Calculated properties

formula, space group, functional, Sr-site Vzz [×10²¹ V/m²], quadrupole asymmetry parameter for strontium, absolute value of the nuclear quadrupole coupling constant of strontium [MHz], highest Sr NQR frequency [MHz], In-site Vzz [×10²¹ V/m²], quadrupole asymmetry parameter for indium
Sr₃IrIn₃Ge₂, P6̄2m, r2SCAN, -1.73, 0.94, 12.8, 1.96, -10.2, 0.37